Computed values

When rhombohedral Co3Ni2 (space group R-3m, No. 166) is calculated with r2SCAN, the DOS within ~0.2 eV of EF is 0.911 states/eV per atom, the degree of spin polarisation around EF is -71.08 % and the largest atomic spin magnetic moment is 1.943 μ_B.

We ran r2SCAN on Mg substituting for In in InSnSb2 (space group R-3m) (1 in 7) and found that its DOS within ~0.4 eV of EF is 0.503 states/eV per atom.

When the (11-20) hexagonal Fe2Co surface (space group P-6m2, No. 187) (7.3 Å film) is calculated with HSEsol, the calculated electronic band gap is 0.0 eV.

When Hf at the Ta position (Hf_Ta) in tetragonal ordered Ta0.5Nb0.5W3 (space group P4/mmm, No. 123) (1 in 4) is calculated with r2SCAN, the DOS within ~0.4 eV of EF is 0.414 states/eV per atom.

When the (111) cubic MnIr3 surface (space group Pm-3m, No. 221) (8.7 Å film) is calculated with PBEsol+DMFT, the largest local d moment surviving at long times in the paramagnet is 3.627 μ_B and the max. instantaneous d moment is 3.790 μ_B.

When Zr4SiC2 (space group Cmcm) is calculated with LDA, the calculated electronic band gap is 0.0 eV.

We ran optB88-vdW on Sc substituting for Hf (13-fold site) in Hf5Te4 (space group I4/m) (1 in 15) and found that its DOS within ~0.4 eV of EF is 0.622 states/eV per atom.

We ran LDA on orthorhombic Zr2TiIr2RhIn3 (space group Amm2, No. 38) (remark: doubtful: the average over energy may be far from the value at the Fermi level itself, and can even change the other way) and found that its DOS within ~0.4 eV of EF is 0.580 states/eV per atom.